According to optB88-vdW, a (001)-oriented Rh$_{5}$NiIn$_{6}$ surface [P2/m] (20.5 Å film) (remark: doubtful: it includes the strain energy of another functional's geometry) has a surface energy per unit area of 1.1 J/m². According to r2SCAN, the (010) surface of LaYNiCu [Amm2] (3.8 Å film) has a surface energy per unit area of 1.1 J/m².